First-principles data

We ran r2SCAN on ZnPtRh6 (C2/m) and found that its Vzz(Pt) is -4.38 ×10²¹ V/m² and its quadrupole asymmetry parameter for platinum is 0.32.
We ran r2SCAN on the amorphous Al0.6Sc0.4O1.5–GaSb interface (remark: a learned potential made the glass; this method failed its lab check) and found that its dielectric layer mass density is 3.272 g/cm3 and its optical permittivity of the dielectric is 3.285.
When GeO2 (10-10) [P3121] on a Li2O (111) [Fm-3m] substrate is calculated with r2SCAN+rVV10, the ideal work of separation is 1.21 J/m² and the interface dipole is 2.90 eV.
We ran r2SCAN with spin–orbit coupling on Al3Ni12Hf (P4/mmm) and found that its anisotropy constant K is -0.11 MJ/m³ and its magnetic anisotropy energy (MAE) is -0.018 meV per magnetic atom.
We ran r2SCAN on AuPd6Sr2Ge (C2/m) and found that its Vzz(Au) is -33.1 ×10²¹ V/m² and its quadrupole asymmetry parameter for gold is 0.25.
When Fe2Ni3Pd4 (C2/m) is calculated with r2SCAN with spin–orbit coupling, the anisotropy constant K is 0.31 MJ/m³, the magnetic anisotropy energy (MAE) is 0.045 meV per magnetic atom, the magnetocrystalline anisotropy field μ₀H_A is 0.79 T, the dimensionless magnetic hardness (κ) is 0.63 and the theoretical maximum energy product is 195 kJ/m³.
When AlBaF6 (Fm-3m) is calculated with r2SCAN, the Vzz(Ba) is -0.56 ×10²¹ V/m², the quadrupole asymmetry parameter for barium is 0.00, the magnitude of CQ(Ba) is 3.22 MHz, the position of the highest-frequency peak in the barium NQR spectrum is 1.61 MHz, the Vzz(Al) is -0.014 ×10²¹ V/m² and the quadrupole asymmetry parameter for aluminum is 0.00.
When AgMn2Zr3 (P4/mmm) is calculated with r2SCAN, the Curie temperature (Tc) is 963 K, the TMF is 1250 K, the Weiss temperature θW is 1250 K, the magnon bandwidth is 367 meV, the Dsw is 738 meV Å² and the exchange stiffness constant is 12 pJ/m.
We ran r2SCAN on CaIrO3 (R-3c) and found that its Vzz(Ir) is 8.58 ×10²¹ V/m² and its quadrupole asymmetry parameter for iridium is 0.00.
When Pt3Mg2O8 (R-3m) is calculated with r2SCAN, the effective mass of the hole polaron is 4.0 m_0.
When the 193Ir Mössbauer spectrum of CaGeIrO5 (C2/c) is calculated with r2SCAN, the iridium quadrupole splitting Δ is 5.10 mm/s, the Vzz(Ir) is 33.0 ×10²¹ V/m² and the quadrupole asymmetry parameter for iridium is 0.14.
When CoFeYGe2 (I-4m2) is calculated with r2SCAN, the resistivity × MFP, worst axis is 64.5 ×10⁻¹⁶ Ω m².
When a v_N-C_N pair in hexagonal BN is calculated with HSE06 (remark: C_N–v_N(-1) is lower with its parts further apart), the binding energy for (C_N-v_N)′ formed from C_N′ + v_N× (energy cost of separating the pair) is 0.53 eV.
We ran r2SCAN with spin–orbit coupling on La2MnPt6B (R-3m) and found that its anisotropy constant K is -0.30 MJ/m³ and its magnetic anisotropy energy (MAE) is -0.35 meV per magnetic atom.
We ran HSE06 with spin–orbit coupling on YP5 (P21/m) and found that its undoped conductivity σ divided by scattering time τ at 300 K is 1.8e-06 ×10¹⁸ per Ω m s.
We ran r2SCAN on the 193Ir Mössbauer effect in Ir2Rh3V3 (Immm) and found that its iridium quadrupole splitting Δ is -0.75 mm/s, its Vzz(Ir) is -4.67 ×10²¹ V/m² and its quadrupole asymmetry parameter for iridium is 0.54.
When the neutral point defect v_Sc in Ru7Sc4Ge6 (Im-3m) (μ_Sc at the Sc-rich limit) is calculated with r2SCAN (remark: ends as Ru on Sc's site, 5.0 Å from a vacancy of Ru), the ΔM_tot is 0.0 Bohr magnetons.
When P63/mmc AuSn(10-11) on I-42m Cu2CdSiTe4(001) is calculated with r2SCAN+rVV10 (remark: this method failed a lab check: work of separation), the ideal work of separation is 0.53 J/m².
When AgAsSe2 (R-3m) (with r2SCAN cell and atomic positions) is calculated with G0W0 from r2SCAN, plus r2SCAN's shift by spin-orbit coupling, the calculated energy band gap is 0.36 eV. When AgAsSe2 (rocksalt (B1), Fm-3m) is measured, the band gap is 0.9 eV.
When positive charge carriers (holes) in PbCs2O3 (Cmcm) is calculated with HSE06 with spin–orbit coupling, the maximum power factor per unit relaxation time (PF/τ) at 300 K is 18 ×10¹⁰ W/(m K² s) and the maximum power factor per unit relaxation time (PF/τ) at 600 K is 19 ×10¹⁰ W/(m K² s).
We ran HSE06 on Cu2Tl2RbBr7 (R32) and found that its max. abs. magnetic moment per Cu atom (within atomic spheres) is 0.64 Bohr magnetons.
We ran r2SCAN on V2NiSe5 (Cmcm) and found that its mean spins by Hirshfeld partitioning (V) is 0.90 μB.
When amorphous Co73Hf13Mo8B6 is calculated with r2SCAN (remark: a learned potential made the glass; the density missed its lab check), the mean coordination by solid-angle shells is 12.300 and the mean bond length by solid-angle shells is 2.586 Å.
We ran r2SCAN+U+rVV10 on MnAuBr4 (P-1) and found that its maximum sphere-projected spin moment is 4.42 Bohr magnetons.